monoclinic Fe3CoMn2 (C2/m, monoclinic), +1.6% biaxial strain parallel to (001) | HSEsol | calculated band gap: 0.00 eV
monoclinic MnFe4Pt3 (Pm, monoclinic), +2% biaxial strain parallel to (001) | BLYP | calculated band gap: 0.00 eV
C10H14O4Pt (P-1), at 6 GPa | HSE | calculated band gap: 3.11 eV
triclinic BaK2GeSSe3 (P1, triclinic), cell parameters taken from BaAg2GeSSe3 | evGW0@r2SCAN | calculated band gap: 3.21 eV